Computed values

Zr3Rh7Si4 (#12) by r2SCAN meta-GGA → shear modulus 93 GPa, Young's modulus (Y) 244 GPa
KNdPdO3 (#12) by r2SCAN meta-GGA → shear modulus 46 GPa, Young's modulus (Y) 117 GPa
Ag2Al2Te3Se (#5) by r²SCAN+rVV10 → shear modulus 17 GPa, Young's modulus (Y) 46 GPa
Cu3O2 (R-3m) by r2SCAN meta-GGA → shear modulus 12 GPa, Young's modulus (Y) 35 GPa